Calculated properties

Crystal & Case & Method & Result \\
\hline
Mg–Ar pair (neutral atoms, isolated) & lowest-lying electronic state obtained & scalar-relativistic r2SCAN & highest occupied orbital energy (0.4 Å apart) -6.19 eV; highest occupied orbital energy (0.45 Å apart) -3.96 eV; highest occupied orbital energy (0.5 Å apart) -4.90 eV; highest occupied orbital energy (0.6 Å apart) -3.25 eV; highest occupied orbital energy (0.7 Å apart) -3.83 eV; highest occupied orbital energy (0.8 Å apart) -3.57 eV \\
an isolated pair of neutral K and Cr atoms & lowest electronic state found & scalar-relativistic r2SCAN & highest occupied orbital energy (1.1 Å apart) -3.25 eV; highest occupied orbital energy (1.2 Å apart) -3.12 eV; highest occupied orbital energy (1.3 Å apart) -2.72 eV; highest occupied orbital energy (1.4 Å apart) -2.43 eV; highest occupied orbital energy (1.5 Å apart) -2.87 eV; highest occupied orbital energy (1.6 Å apart) -3.00 eV \\
Ti–Mo pair (neutral atoms, isolated) & lowest-lying electronic state obtained & scalar-relativistic r2SCAN & highest occupied orbital energy (0.25 Å apart) -5.66 eV; highest occupied orbital energy (0.3 Å apart) -5.50 eV; highest occupied orbital energy (0.35 Å apart) -4.54 eV; highest occupied orbital energy (0.4 Å apart) -5.04 eV; highest occupied orbital energy (0.45 Å apart) -4.18 eV; highest occupied orbital energy (0.5 Å apart) -3.68 eV \\
K–Sb pair (neutral atoms, isolated) & lowest-lying electronic state obtained & scalar-relativistic r2SCAN & highest occupied orbital energy (2 Å apart) -3.80 eV; highest occupied orbital energy (2.2 Å apart) -3.71 eV; highest occupied orbital energy (2.4 Å apart) -3.29 eV; highest occupied orbital energy (2.6 Å apart) -3.11 eV; highest occupied orbital energy (2.8 Å apart) -3.15 eV \\
Ir–Tl pair (neutral atoms, isolated) & lowest-lying electronic state obtained & scalar-relativistic r2SCAN & highest occupied orbital energy (0.45 Å apart) -3.49 eV; highest occupied orbital energy (0.5 Å apart) -3.89 eV; highest occupied orbital energy (0.6 Å apart) -5.44 eV; highest occupied orbital energy (0.7 Å apart) -5.91 eV; highest occupied orbital energy (0.8 Å apart) -6.06 eV; highest occupied orbital energy (0.9 Å apart) -6.33 eV \\
an isolated pair of neutral Se and Sb atoms & lowest electronic state found & scalar-relativistic r2SCAN & highest occupied orbital energy (2.2 Å apart) -4.49 eV \\
Al–Se pair (neutral atoms, isolated) & lowest-lying electronic state obtained & scalar-relativistic r2SCAN & highest occupied orbital energy (0.5 Å apart) -1.42 eV; highest occupied orbital energy (0.7 Å apart) -2.28 eV; highest occupied orbital energy (0.8 Å apart) -2.77 eV; highest occupied orbital energy (0.9 Å apart) -3.06 eV; highest occupied orbital energy (1 Å apart) -3.33 eV; highest occupied orbital energy (1.1 Å apart) -3.67 eV \\
Kr–Ru pair (neutral atoms, isolated) & lowest-lying electronic state obtained & scalar-relativistic r2SCAN & highest occupied orbital energy (0.8 Å apart) -6.07 eV; highest occupied orbital energy (0.9 Å apart) -5.88 eV; highest occupied orbital energy (1 Å apart) -5.13 eV; highest occupied orbital energy (1.1 Å apart) -4.91 eV; highest occupied orbital energy (1.2 Å apart) -5.34 eV; highest occupied orbital energy (1.3 Å apart) -5.36 eV \\
Sc–Xe pair (neutral atoms, isolated) & lowest-lying electronic state obtained & scalar-relativistic r2SCAN & highest occupied orbital energy (0.25 Å apart) -4.26 eV; highest occupied orbital energy (0.3 Å apart) -5.65 eV; highest occupied orbital energy (0.35 Å apart) -4.93 eV; highest occupied orbital energy (0.4 Å apart) -4.85 eV; highest occupied orbital energy (0.45 Å apart) -4.86 eV; highest occupied orbital energy (0.5 Å apart) -4.20 eV \\
C–Ir pair (neutral atoms, isolated) & lowest-lying electronic state obtained & scalar-relativistic r2SCAN & highest occupied orbital energy (0.5 Å apart) -3.38 eV; highest occupied orbital energy (0.6 Å apart) -3.18 eV; highest occupied orbital energy (0.7 Å apart) -4.23 eV; highest occupied orbital energy (0.8 Å apart) -4.22 eV; highest occupied orbital energy (0.9 Å apart) -4.39 eV; highest occupied orbital energy (1 Å apart) -4.67 eV \\
Be–Na pair (neutral atoms, isolated) & lowest-lying electronic state obtained & scalar-relativistic r2SCAN & highest occupied orbital energy (0.25 Å apart) -5.43 eV; highest occupied orbital energy (0.3 Å apart) -5.38 eV; highest occupied orbital energy (0.35 Å apart) -4.33 eV; highest occupied orbital energy (0.4 Å apart) -3.50 eV; highest occupied orbital energy (0.45 Å apart) -3.20 eV; highest occupied orbital energy (0.5 Å apart) -3.11 eV \\
Kr–Sn pair (neutral atoms, isolated) & lowest-lying electronic state obtained & scalar-relativistic r2SCAN & highest occupied orbital energy (0.3 Å apart) -4.29 eV; highest occupied orbital energy (0.35 Å apart) -3.15 eV; highest occupied orbital energy (0.4 Å apart) -2.70 eV; highest occupied orbital energy (0.45 Å apart) -3.09 eV; highest occupied orbital energy (0.5 Å apart) -3.54 eV; highest occupied orbital energy (0.6 Å apart) -3.36 eV \\
an isolated pair of neutral Si and Se atoms & lowest electronic state found & scalar-relativistic r2SCAN & highest occupied orbital energy (1.1 Å apart) -4.24 eV; highest occupied orbital energy (1.2 Å apart) -4.75 eV; highest occupied orbital energy (1.3 Å apart) -5.25 eV; highest occupied orbital energy (1.4 Å apart) -5.65 eV; highest occupied orbital energy (1.5 Å apart) -5.98 eV; highest occupied orbital energy (1.6 Å apart) -6.24 eV \\
N–Ar pair (neutral atoms, isolated) & lowest-lying electronic state obtained & scalar-relativistic r2SCAN & highest occupied orbital energy (1.4 Å apart) -4.61 eV; highest occupied orbital energy (1.5 Å apart) -4.67 eV; highest occupied orbital energy (1.6 Å apart) -4.75 eV; highest occupied orbital energy (1.8 Å apart) -4.96 eV; highest occupied orbital energy (2 Å apart) -6.08 eV; highest occupied orbital energy (2.2 Å apart) -7.10 eV \\
an isolated pair of neutral Cu and Tc atoms & lowest electronic state found & scalar-relativistic r2SCAN & highest occupied orbital energy (0.7 Å apart) -4.26 eV; highest occupied orbital energy (0.8 Å apart) -4.49 eV; highest occupied orbital energy (0.9 Å apart) -4.61 eV; highest occupied orbital energy (1 Å apart) -4.62 eV; highest occupied orbital energy (1.1 Å apart) -4.56 eV; highest occupied orbital energy (1.2 Å apart) -4.16 eV \\
O–W pair (neutral atoms, isolated) & lowest-lying electronic state obtained & scalar-relativistic r2SCAN & highest occupied orbital energy (0.2 Å apart) -3.76 eV; highest occupied orbital energy (0.25 Å apart) -3.71 eV; highest occupied orbital energy (0.3 Å apart) -3.82 eV; highest occupied orbital energy (0.35 Å apart) -4.46 eV; highest occupied orbital energy (0.4 Å apart) -4.84 eV; highest occupied orbital energy (0.45 Å apart) -4.89 eV \\
N–Fe pair (neutral atoms, isolated) & lowest-lying electronic state obtained & scalar-relativistic r2SCAN & highest occupied orbital energy (0.125 Å apart) -5.34 eV; highest occupied orbital energy (0.15 Å apart) -5.22 eV; highest occupied orbital energy (0.2 Å apart) -4.46 eV; highest occupied orbital energy (0.25 Å apart) -4.24 eV; highest occupied orbital energy (0.3 Å apart) -4.35 eV; highest occupied orbital energy (0.35 Å apart) -4.53 eV \\
Mn–Y pair (neutral atoms, isolated) & lowest-lying electronic state obtained & scalar-relativistic r2SCAN & highest occupied orbital energy (2 Å apart) -3.11 eV; highest occupied orbital energy (2.2 Å apart) -2.85 eV \\
C–Au pair (neutral atoms, isolated) & lowest-lying electronic state obtained & scalar-relativistic r2SCAN & highest occupied orbital energy (1.1 Å apart) -4.10 eV; highest occupied orbital energy (1.2 Å apart) -4.29 eV; highest occupied orbital energy (1.3 Å apart) -4.50 eV; highest occupied orbital energy (1.4 Å apart) -4.71 eV; highest occupied orbital energy (1.5 Å apart) -4.92 eV; highest occupied orbital energy (1.6 Å apart) -5.12 eV \\
O–Cl pair (neutral atoms, isolated) & lowest-lying electronic state obtained & scalar-relativistic r2SCAN & highest occupied orbital energy (0.8 Å apart) -3.61 eV; highest occupied orbital energy (0.9 Å apart) -3.79 eV; highest occupied orbital energy (1 Å apart) -4.14 eV; highest occupied orbital energy (1.1 Å apart) -4.58 eV; highest occupied orbital energy (1.2 Å apart) -5.05 eV; highest occupied orbital energy (1.3 Å apart) -5.50 eV \\
Ar–Kr pair (neutral atoms, isolated) & lowest-lying electronic state obtained & scalar-relativistic r2SCAN & highest occupied orbital energy (1.8 Å apart) -3.87 eV; highest occupied orbital energy (2 Å apart) -5.45 eV; highest occupied orbital energy (2.2 Å apart) -6.74 eV; highest occupied orbital energy (2.4 Å apart) -7.70 eV; highest occupied orbital energy (2.6 Å apart) -8.38 eV; highest occupied orbital energy (2.8 Å apart) -8.85 eV \\
Ag–Cd pair (neutral atoms, isolated) & lowest-lying electronic state obtained & scalar-relativistic r2SCAN & highest occupied orbital energy (0.8 Å apart) -4.41 eV; highest occupied orbital energy (0.9 Å apart) -6.78 eV; highest occupied orbital energy (1 Å apart) -5.88 eV; highest occupied orbital energy (1.1 Å apart) -5.86 eV; highest occupied orbital energy (1.2 Å apart) -5.14 eV; highest occupied orbital energy (1.3 Å apart) -3.79 eV \\
Cu–Rh pair (neutral atoms, isolated) & lowest-lying electronic state obtained & scalar-relativistic r2SCAN & highest occupied orbital energy (0.7 Å apart) -4.67 eV; highest occupied orbital energy (0.8 Å apart) -4.73 eV; highest occupied orbital energy (0.9 Å apart) -4.70 eV; highest occupied orbital energy (1 Å apart) -4.62 eV; highest occupied orbital energy (1.1 Å apart) -4.53 eV; highest occupied orbital energy (1.2 Å apart) -4.49 eV \\
Ne–Lu pair (neutral atoms, isolated) & lowest-lying electronic state obtained & scalar-relativistic r2SCAN & highest occupied orbital energy (2 Å apart) -2.43 eV; highest occupied orbital energy (2.2 Å apart) -2.47 eV; highest occupied orbital energy (2.4 Å apart) -2.46 eV; highest occupied orbital energy (2.6 Å apart) -2.51 eV; highest occupied orbital energy (2.8 Å apart) -2.55 eV; highest occupied orbital energy (3 Å apart) -2.57 eV \\